First-principles data

a Si vacancy near the nitrided SiO₂/4H-SiC interfaces on both polar faces (6.4 Å into the 4H-SiC from interface 2, the C face, (000-1), of 4H-SiC against nitrided SiO2, at a site bonded to 4 C) was studied in HISS (remark: one site in one model; shallow levels aren't counted; the defect moves or rebonds away from this site), where its stable charge with the Fermi level at the VBM of 4H-SiC equals 2 e and its stable charge with the Fermi level at the CBM of 4H-SiC equals -4 e.